Task: estimate the HSE06 result for interstitial Ta in wurtzite InN [P63mc] (with the pure elements as reservoirs) (remark: an unsure finite-size correction; a lower state may be missing; the guest may have taken a host atom's site; a hybrid suits this metal reservoir poorly; not checked against measurements).
Answer: formation energy with Fermi level in mid gap -1.17 eV, most stable charge with Fermi level in mid gap 5 e and formation energy with Fermi level at valence band top (charge +5) -2.86 eV

Q: What does ωB97M-V//ωB97X-D3(BJ) give for the gas-phase dissociative ionization e⁻ + Zr(OtBu) → Zr⁺ + OtBu + 2 e⁻ (remark: not checked against measurements; an atom's spin-orbit lowering may be too small)?
A: The thermochemical threshold energy at 0 K is 11.44 eV.